First-principles data

* Ag3BiTe4 [C2/m], P substituting for Te (next to 4 Ag and 2 Bi), 1 in 12: DFT (r2SCAN) substitutional energy 1.20 eV
* monoclinic potassium strontium zinc sulfide K2SrZn2S4 (010) [C2/m], 8.0 Å film: vdW-DF3-opt1 conduction band minimum below the vacuum level 3.08 eV